Computed values

Hf₂GeAs₃ in P4̄m2 by r2SCAN → bulk modulus 121 GPa
Co2OF3 in Imma by r2SCAN+U → magnetic moment per atom 0.2 μB per atom
Mn3CoP2 in Pmc21 by r2SCAN → maximum spin moment within an atomic sphere 3.48 μ_B, total energy of the lowest non-AM ordering minus that of the lowest AM ordering -44 meV per magnetic atom
TcC₃O₃Cl in I4̄3m by r2SCAN+rVV10 → O-site Vzz 0.75 ×10²¹ V/m², ηQ(O) 0.71, absolute value of the nuclear quadrupole coupling constant of oxygen 0.461 MHz, max. NQR freq. (O) 0.128 MHz, Cl-site Vzz -5.28 ×10²¹ V/m², ηQ(Cl) 0.00